First-principles data

Compound; Symmetry; Functional; Remark; Energy of formation [eV per atom]; experiment
cubic LiZnPtSn; F-43m, cubic; LDA; -; -0.54; -
hexagonal V4C2SSe; P-6m2, hexagonal; MACE-MPA-0 (machine-learned potential); -; -0.69; -
tetragonal PbGaAlSe4; P4/nbm, tetragonal; rVV10; doubtful: it includes the strain energy of another functional's geometry; -0.65; -
hexagonal CaPd2Ga3; P6/mmm, hexagonal; PET-OMAD-S (machine-learned potential); -; -0.68; -
Au5Cd; P-62m; PBEsol; -; -0.09; -
rhombohedral Ti4WMo3C4; R3m, rhombohedral; vdW-DF-cx; doubtful: it includes the strain energy of another functional's geometry; -0.43; -
tetragonal TiFeNiSi2; I-4m2, tetragonal; PBEsol; -; -0.62; -
tetragonal AgInS2; P-4m2, tetragonal; r2SCAN+SOC; -; -0.58; -
hexagonal CuCNTe; P6_3mc, hexagonal; PET-OMat-S (machine-learned potential); -; 0.28; -
orthorhombic Ag2CdGeS2Te2; Fmm2, orthorhombic; PBEsol+D3(BJ); doubtful: it includes the strain energy of another functional's geometry; -0.14; -
ScAl2Ga2N5; R3m; HSE06; -; -1.10; -
tetragonal C3Si2; I4_1/amd, tetragonal; r²SCAN; -; 0.65; -
rhombohedral TaSe2H; R3m, rhombohedral; PET-OMAD-S+D3(BJ) (machine-learned potential); -; -0.76; -
trigonal Pt3S4Se2; P3m1, trigonal; r2SCAN+rVV10; -; -0.48; -
monoclinic Ga5P4Sb; Cm, monoclinic; N12; -; -0.34; -
hexagonal FePd5; P-62m, hexagonal; RPA@PBEsol; doubtful: it includes the strain energy of another functional's geometry; -0.15; -
monoclinic Hf2Te3Se; Cm, monoclinic; r2SCAN+D3(BJ); -; -1.12; -
hexagonal LaSF; P-6m2, hexagonal; PBEsol; -; -3.09; -
orthorhombic HfMoGe2; Imm2, orthorhombic; MS-PBEl; -; -0.15; -
orthorhombic Pd4Ga; Cmmm, orthorhombic; LDA; doubtful: it includes the strain energy of another functional's geometry; -0.27; -
Sr2SH2; I4/mmm; PET-MAD-S 1.6 (machine-learned potential); -; -1.31; -
InGa6P7; R3m; r²SCAN; -; -0.48; -
hexagonal Ni2Si; -; AM05; -; -0.63; Ni2Si (Pnma): formation enthalpy = -139 kJ/mol
monoclinic Cs5HBr4; C2/m, monoclinic; r²SCAN; -; -1.73; -